First-principles data

formula & space group & theory & mean Bader charge (Mn) [e] & mean Bader charge (Ga) [e] & mean Bader charge (Se) [e] & mean Bader charge (S) [e] \\
\hline
MnGa2SeS3 & P1 & DFT-r2SCAN & 1.21 & 1.26 & -0.81 & -0.97 \\